Calculated properties

We ran r2SCAN+D3(BJ)-ATM on tetragonal ZnAlBO4 [I-4] (at 12 GPa) and found that its orientationally averaged electronic relative permittivity εr,∞ is 2.982, its long-wavelength refractive index n∞ averaged over polarisation directions is 1.727 and its extraordinary minus ordinary refractive index is -0.004.

When NaAg4Br5 [I4/mmm] (on the lattice of NaAg4Cl5) is calculated with EV93, the orientationally averaged electronic relative permittivity εr,∞ is 5.035, the long-wavelength refractive index n∞ averaged over polarisation directions is 2.244 and the extraordinary minus ordinary refractive index is -0.038.

When α-dimagnesium tricarbide is calculated with r2SCAN+D3(BJ)-ATM, the orientationally averaged electronic relative permittivity εr,∞ is 5.150 and the long-wavelength refractive index n∞ averaged over polarisation directions is 2.269.

We ran r²SCAN on cubic cesium metatantalate [Pm-3m] and found that its orientationally averaged electronic relative permittivity εr,∞ is 5.695, its long-wavelength refractive index n∞ averaged over polarisation directions is 2.386 and its extraordinary minus ordinary refractive index is 0.000.

When tetragonal MgSnP2 [I-42d] (+1.2% uniaxial strain along [110]) is calculated with GGA-PBEsol (remark: doubtful), the orientationally averaged electronic relative permittivity εr,∞ is 9.467 and the long-wavelength refractive index n∞ averaged over polarisation directions is 3.077.

When monoclinic silicon(IV) oxide [C2] (-0.75% uniaxial strain along [100]) is calculated with r2SCAN+D4, the orientationally averaged electronic relative permittivity εr,∞ is 1.978 and the long-wavelength refractive index n∞ averaged over polarisation directions is 1.406. As measured, unstrained SiO2 (amorphous) has an electronic permittivity of 2.1. As measured, unstrained SiO2 (quartz) has a refractive index of 1.544 (at 589 nm, uniaxial crystal).

We ran GGA-PBEsol on triclinic AgPbBr3 [P1] and found that its orientationally averaged electronic relative permittivity εr,∞ is 4.636 and its long-wavelength refractive index n∞ averaged over polarisation directions is 2.153.

When rhombohedral Cd2Zn5Te7 [R3m] is calculated with GGA-PBEsol (remark: doubtful), the orientationally averaged electronic relative permittivity εr,∞ is 8.960, the isotropic average of the lattice thermal conductivity tensor at 300 K is 4.977 W/m·K, the 300 K lattice thermal conductivity (LTC) transverse to the c axis is 5.564 W/m·K, the lattice thermal conductivity κL along c at 300 K is 3.804 W/m·K, the lattice thermal conductivity (κxx + κyy + κzz)/3 at 300 K with one isotope per element is 5.102 W/m·K and the long-wavelength refractive index n∞ averaged over polarisation directions is 2.993.

We ran r2SCAN+D3(BJ)-ATM on LiZnPO4 [I-4] and found that its orientationally averaged electronic relative permittivity εr,∞ is 2.595, its long-wavelength refractive index n∞ averaged over polarisation directions is 1.611 and its extraordinary minus ordinary refractive index is 0.017.

We ran r2SCAN+D3(BJ) on monoclinic Mg3CdSSeTe2 [Cm] (at 2 GPa) and found that its orientationally averaged electronic relative permittivity εr,∞ is 5.053 and its long-wavelength refractive index n∞ averaged over polarisation directions is 2.248.

We ran r2SCAN+D3(BJ) on rhombohedral LiIrTe2 [R-3m] (remark: doubtful) and found that its orientationally averaged electronic relative permittivity εr,∞ is 14.81 and its long-wavelength refractive index n∞ averaged over polarisation directions is 3.849.

We ran r2SCAN+D3(BJ) on Lu2O2S [P-3m1] and found that its orientationally averaged electronic relative permittivity εr,∞ is 4.901, its long-wavelength refractive index n∞ averaged over polarisation directions is 2.214 and its extraordinary minus ordinary refractive index is -0.017.

When LiNbO3-type ZnSnO3 [R3c] is calculated with GGA-PBEsol (remark: doubtful), the orientationally averaged electronic relative permittivity εr,∞ is 4.955 and the long-wavelength refractive index n∞ averaged over polarisation directions is 2.226.

We ran GGA-PBEsol on tetragonal Ga5P4Sb [I-4m2] (remark: doubtful) and found that its orientationally averaged electronic relative permittivity εr,∞ is 12.22, its isotropic average of the lattice thermal conductivity tensor at 300 K is 23.33 W/m·K, its 300 K lattice thermal conductivity (LTC) transverse to the c axis is 28.36 W/m·K, its lattice thermal conductivity (κxx + κyy + κzz)/3 at 300 K with one isotope per element is 24.27 W/m·K and its long-wavelength refractive index n∞ averaged over polarisation directions is 3.495.

We ran GGA-PBEsol on tetragonal InGaAl2Sb4 [I-4] (remark: doubtful) and found that its orientationally averaged electronic relative permittivity εr,∞ is 14.76, its isotropic average of the lattice thermal conductivity tensor at 300 K is 15.07 W/m·K, its 300 K lattice thermal conductivity (LTC) transverse to the c axis is 15.64 W/m·K, its lattice thermal conductivity κL along c at 300 K is 13.93 W/m·K, its lattice thermal conductivity (κxx + κyy + κzz)/3 at 300 K with one isotope per element is 15.19 W/m·K and its long-wavelength refractive index n∞ averaged over polarisation directions is 3.842.

When triclinic MgZn5S2Se2Te2 [P1] is calculated with r²SCAN, the orientationally averaged electronic relative permittivity εr,∞ is 6.214 and the long-wavelength refractive index n∞ averaged over polarisation directions is 2.493.